Computed values

HSE06 on r2SCAN geometries run on low-density non-crystalline InGaZnO₄ (mass density 4.75 g/cm³), O vacancy holding one H (charge 0; as H on metal; the missing O was bonded to 2 In and 1 Zn; nearest metals In at 2.1 Å, Zn at 2.5 Å, In at 2.5 Å, Zn at 2.6 Å and Zn at 3.7 Å) (remark: not checked against measurements; a learned potential made the glass; this form is never the stable one in HSE06) finished: standard deviation of the whole ESR pattern from In, Ga and H hyperfine splittings = 784.4 mT, standard deviation of the whole ESR pattern from In, Ga and H hyperfine splittings (without the nucleus that adds most) = 12.4 mT, participation ratio of the spin (as a share of a cell of about 170 atoms) = 0.017